Computed values

Calculations on a neutral missing N atom in anti-ReO3-type trisodium nitride (32-atom host supercell, N-rich regime) with PET-OMat-S (machine-learned potential) yield a defect formation energy of -0.45 eV.

Calculations on Ta substituting for W (next to 6 Mo and 2 W) in W2Mo in C2/m (1 in 16) with hybrid DFT (HSE06) yield a density of electronic states g(E) within roughly 0.4 eV on either side of the Fermi level of 0.347 states/eV per atom.